{"formula": "pristine (100) face of ZrN", "case": "ordered monolayer of the amine C18H39N (R-NH2 → RNH2*, R = octadecyl), molecular coverage 3.82 nm⁻², 2 per periodic cell", "xc": "BEEF-vdW on rev-vdW-DF2 geometries", "remark": "this kind of calculation missed its lab check; such changes were mostly too negative; its size may be too small, as electrons can leak through the layer", "work function change upon coating [eV]": -0.79}
{"formula": "cubic yttrium(III) oxide", "sg": "No. 206", "case": "Al_Y–Hf_Y, charge 0, spin 1/2, on the Y site with 6 O at a mean 2.28 Å and the Y site with 6 O at a mean 2.28 Å, about C1 symmetry, nucleus: Al with 4 O at 1.81 to 1.88 Å, part of the defect, 3.37 Å from the atom with the most spin", "xc": "HSE06 hybrid DFT", "remark": "the isotropic part lacks core polarization", "a_iso(²⁷Al) [MHz]": 14.4, "²⁷Al anisotropic hyperfine constant b (A∥ = a + 2b) [MHz]": 0.39}
{"formula": "an O vacancy with added 2 H near the interface of SiO2 on the polar faces of 4H-SiC", "case": "5.0 Å into the amorphous SiO2 from interface 1, the Si face, (0001), of 4H-SiC against SiO2", "xc": "HISS", "remark": "one site in one model; not checked against measurements", "total detachment energy of 2 H to free atoms at unchanged charge state 0 [eV]": 6.33, "binding energy (positive if bound) relative to 2 free H atoms (Fermi level at mid-gap of 4H-SiC) [eV]": 6.33, "binding energy (positive if bound) relative to 2 free H atoms (Fermi level at the CBM of 4H-SiC) [eV]": 6.33}
{"formula": "rearranged form of amorphous InGaZnO4 with OH, then modified (OH replaced by Br: 6.9 per nm²)", "case": "recoil ejection of InBr from the surface, kick along the outward normal to the group InBr as a whole, which has 3 In-O and 2 In-Br bonds to the surface and whose In lies 1.83 Å below the highest atom, 1.16 nm² cell at 0 K, one trajectory after a recoil of 8.896 eV", "xc": "r2SCAN molecular dynamics", "remark": "a learned potential made the glass", "PE gain (t = 20.04 fs) [eV]": 1.07, "PE gain (t = 38.04 fs) [eV]": 2.27, "PE gain (t = 59.04 fs) [eV]": 3.37, "PE gain (t = 83.04 fs) [eV]": 4.24, "PE gain (t = 116.04 fs) [eV]": 5.16, "PE gain (t = 152.04 fs) [eV]": 5.74}
{"formula": "Ge(110) terminated with one F per outermost Ge atom", "case": "etch step (*Ge)(*GeF)2GeF + F(g) → (*GeF)2GeF2 + *Ge• (F• breaking the Ge-Ge back bond), simulation cell with a 1.36 nm² cross-section parallel to the surface", "xc": "r2SCAN+rVV10", "length of the newly formed Ge-F bond in the product [Å]": 1.71}
{"formula": "amorphous Sc2O3", "case": "one H2 molecule, at one cell's bottleneck, in a ring of 3 Sc and 3 O atoms, centred 1.8 Å from the nearest atom of the undisturbed glass, closest contact H to Sc 1.94 Å", "xc": "r2SCAN+rVV10", "remark": "a learned potential made the glass; for the intact gas, which may also react with the glass", "jump distance [Å]": 3.6, "net displacement of the most displaced host atom in the barrier-crossing event [Å]": 0.8, "Em of that single hop from its higher-energy site (coarser settings) [eV]": 1.12, "diffusion barrier of that individual hop from its more stable site, with coarser settings [eV]": 1.23}
{"formula": "H3O⁺-assisted Si–C bond cleavage by HF in the low-k organosilicate cluster model Si(OH)2F-CH3 in aqueous solution", "case": "associative mechanism, 3 additional explicit waters, preformed etchant complex at 1 mol/L", "xc": "ωB97M-V/SMD//B3LYP-D4", "remark": "this method missed its lab check; the change with temperature is unreliable", "largest free energy barrier at 80 °C measured from the reactants or any preceding minimum [kJ/mol]": 161.1, "log10 of the per-bond transition state theory rate in s⁻¹ at 80 °C with 1 M preformed etchant complex": -11.0}
{"formula": "amorphous In-Ga oxide (In:Ga = 2:1)", "case": "O atom (bonded to 4 In at 2.10 to 2.25 Å), defect-free, quenched sample 6", "xc": "r2SCAN meta-GGA", "remark": "such values missed their lab check; a learned potential made the glass", "C_Q (e²qQ/h) of ¹⁷O [MHz]": 1.89, "asymmetry parameter of the nuclear quadrupole interaction": 0.56}
{"formula": "an interstitial N2 molecule in amorphous In-Zn oxide (In:Zn = 1:2)", "case": "mean over sites beside voids", "xc": "HSE06 hybrid DFT", "remark": "a learned potential made the glass; not checked against measurements; a lower hop is often missed; one hop doesn't show how mobile it is", "lowest single-hop migration barrier of N2 in charge state 0 [eV]": 1.69}
{"formula": "an α-In2Se3-type monolayer of Ga2Se2Te (Se-Ga-Se-Ga-Te from the bottom)", "case": "the polar form is the one with its fourfold metal below, in the reversed form with its fourfold metal above, on the polar form's lattice", "xc": "HSE06 on r2SCAN+rVV10 geometries", "remark": "not checked against measurements", "ΔE relative to the polar phase [meV per 5-atom cell]": 30.50, "vacuum-to-vacuum electrostatic potential step (top minus bottom) [V]": 1.500}
{"formula": "glassy Ga2O3", "case": "Ga atom (bonded to 4 O; 3.62 Å from the defect) at an O vacancy holding one H (charge +1; as H on metal; the missing O was bonded to 3 Ga; nearest metals Ga at 1.9 Å, Ga at 2.0 Å, Ga at 2.4 Å, Ga at 2.8 Å and Ga at 3.6 Å)", "xc": "HSE06 on r2SCAN geometries", "remark": "such values missed their lab check; a learned potential made the glass", "gallium-71 quadrupolar coupling C_Q [MHz]": 32.2}
{"formula": "amorphous mixed oxide of indium, gallium and zinc in the atomic proportions 1:3:2", "case": "O atom (neighbours Ga at 1.93 Å (which has 4 O), Zn at 2.02 Å (4 O), Zn at 2.02 Å (4 O), In at 2.11 Å (4 O); 3.98 Å from the defect) at an O vacancy (charge 0; the missing O was bonded to 1 In, 2 Ga and 1 Zn; nearest metals In at 1.6 Å, Ga at 2.0 Å, Zn at 2.1 Å, Ga at 2.2 Å and Zn at 3.6 Å)", "xc": "LAK with a full core hole on r2SCAN geometries", "remark": "such values missed their lab check; a learned potential made the glass", "shift in the O K-edge absorption threshold with respect to the same atom without the defect [eV]": 0.30, "centre-of-gravity shift of the O K-edge absorption spectrum with respect to the same atom in the defect-free cell [eV]": -0.10}
{"formula": "monoclinic hafnium dioxide", "case": "C_O–La_Hf, O site in a shell of 4 Hf, mean radius 2.20 Å, charge states -2 and -3 with net moments of 1 μB and 0 μB respectively, the -3 state being metastable", "xc": "DD-r2SCAN", "remark": "the pair isn't bound at some charges; the host also self-traps holes; such values missed their lab check", "vertical emission energy for radiative capture of a hole by the defect in charge state -3 [eV]": 3.52, "E_abs for hole photoemission to the valence band from q = -2 (vertical) [eV]": 5.47}
{"formula": "cubic gallium monophosphide", "case": "Mg_Ga–Si_Ga, charge 0, atom: Si with 4 P at 2.24 to 2.29 Å, part of the defect", "xc": "PBEsol ΔSCF on r2SCAN geometries", "remark": "such values missed their lab check; one k-point can split like atoms by about 0.3 eV; the frozen core may make Si's shifts 10 to 20% too large", "Si 2p binding energy minus that of silicon substituting for gallium in charge state +1 [eV]": -0.32}
{"formula": "Ni2Al3", "sg": "P-3m1", "case": "Sb migration by the vacancy mechanism, starting from Sb on Ni's site and a vacancy of Ni, whose lowest pair has Sb moved to Al's site, rich limits set by the pure elements or spontaneous vacancies, ignoring other compounds", "xc": "PBEsol on r2SCAN geometries", "remark": "the same calculation in r2SCAN missed its lab check; may not be converged with the cell's size; an upper bound; diffusion in real samples may be far faster", "Ni-rich activation energy for diffusion via equilibrium vacancies [eV]": 3.28, "Al-rich activation energy for diffusion via equilibrium vacancies [eV]": 1.72}
{"formula": "a-GaZnO (Ga:Zn = 5:1)", "case": "Ga atom (bonded to 4 O; 3.22 Å from the defect) at an O vacancy with one H 2.1 Å away (charge -1; as H on metal; the missing O was bonded to 3 Ga; the metals nearest to the vacant site are Ga at 1.5 Å, Ga at 1.6 Å, Ga at 2.1 Å, Ga at 3.2 Å and Zn at 3.3 Å)", "xc": "r2SCAN meta-GGA", "remark": "not checked against measurements; a learned potential made the glass; metals trap two of the electrons; without the cell's charged background, about 0.2 eV higher per unit of positive charge; with the core hole its sign may differ", "initial-state ΔBE(Ga 1s) vs. the Ga mean in the defect-free film [eV]": 0.12, "initial-state Ga 1s core-level binding energy shift relative to the same atom in the defect-free structure [eV]": -0.11}
{"formula": "InP", "sg": "F-43m", "case": "ordered alloy with C on 1 of 8 In sites, neutral In7CP8 cell of symmetry R3m, in tension along [111], other stresses relaxed", "xc": "r2SCAN meta-GGA", "remark": "the cell distorts with no load, and only one orientation of that was followed", "true tensile stress at 15% strain [GPa]": 9.88, "true tensile stress at 16.7% strain [GPa]": 10.0, "true tensile stress at 17.5% strain [GPa]": 9.98, "true tensile stress at 18.1% strain [GPa]": 9.95}
{"formula": "H elimination from adsorbed SiH2I2 to adsorbed SiHI2 on Si-terminated IrSi(011) (lattice axes b < a < c) carrying 5.1 F/nm²", "case": "1.57 nm² of surface per periodic cell", "xc": "r2SCAN+rVV10//rev-vdW-DF2", "remark": "the same calculation in rev-vdW-DF2 missed its lab check on clean surfaces' barriers; the saddle is mainly another motion than the bond's breaking", "reverse reaction barrier with respect to separately adsorbed products [eV]": 2.09}
{"formula": "(101) face of α-cristobalite (SiO2) bearing 4.9 single silanols (≡Si–OH) per square nanometre", "case": "reaction O-H* + Ti(OEt)4 → O-Ti(OEt)3* + EtOH (first ligand exchange), calculated in a cell of 1.63 square nanometers", "xc": "transition-state theory on HSE06-D3(BJ)//r2SCAN+rVV10", "remark": "r2SCAN+rVV10 missed its lab check on barriers; the products lie above the transition state", "base-10 logarithm of the forward reaction rate constant (s⁻¹) from the adsorbed complex at 100 °C": 8.3, "base-10 logarithm of the forward reaction rate constant (s⁻¹) from the adsorbed complex at 200 °C": 9.2, "base-10 logarithm of the forward reaction rate constant (s⁻¹) from the adsorbed complex at 300 °C": 9.8, "base-10 logarithm of the forward reaction rate constant (s⁻¹) from the adsorbed complex at 400 °C": 10.2}
{"formula": "a-InGaO (In:Ga = 1:1)", "case": "In atom (bonded to 5 O and 1 H; to 6 O without the defect; 2.05 Å from the defect) at an O vacancy holding one H (charge +1; as H on metal; the missing O was bonded to 2 In and 2 Ga; nearest metals Ga at 1.6 Å, In at 2.2 Å, In at 2.3 Å, Ga at 2.6 Å and Ga at 3.6 Å)", "xc": "HSE06 on r2SCAN geometries", "remark": "such values missed their lab check, which had only other elements; a learned potential made the glass", "¹¹⁵In NMR quadrupolar coupling parameter C_Q [MHz]": -259}
{"formula": "initially bare cubic TaN(100), then modified (added O: 2.6 per nm²)", "case": "recoil ejection of O from the surface, T = 0 K, cell area A = 0.77 nm², E_recoil = 9.244 eV, outward and ⊥ surface, outermost O bound to 1 surface Ta, single trajectory", "xc": "r2SCAN molecular dynamics", "PE gain (t = 5.46 fs) [eV]": 3.21, "PE gain (t = 12.84 fs) [eV]": 6.19, "PE gain (t = 23.18 fs) [eV]": 7.52, "PE gain (t = 34.46 fs) [eV]": 8.11, "PE gain (t = 50.81 fs) [eV]": 8.49}
{"formula": "bilayer of GaSe-type Ga2SeTe (Se-Ga-Ga-Te from the bottom) on SnSe2 in AbC BccB stacking", "case": "registry given bottom first, anions in caps, strained to a shared lattice constant a", "xc": "optB86b-vdW", "remark": "not checked against measurements; rough, as the gap is nearly or fully closed", "absolute VBM position (referenced to the vacuum above) [eV]": -5.036, "E_CBM − E_vac (top side) [eV]": -5.001}
{"formula": "dissociation of adsorbed HCOOH into adsorbed HCO and OH on Ir(111) with 1.9 ethylcyclopentadienyl (EtCp) per nm² already adsorbed", "case": "1.61 nm² of surface per periodic cell", "xc": "optB88-vdW//rev-vdW-DF2", "remark": "not checked against measurements", "reaction energy at infinite separation of the adsorbed species [eV]": 0.05}
{"formula": "β-Si3N4(0001) with NH2 at 6.0 × 10¹⁴ cm⁻² and NH at 6.0 × 10¹⁴ cm⁻²", "case": "reaction N-H* + InCp → N-In* + CpH (first ligand exchange), calculated in a cell of 1.50 square nanometers", "xc": "r2SCAN+rVV10", "change in outward dipole moment per cell from the pre-reaction to the post-reaction surface (any gaseous product removed) [e Å]": -0.22}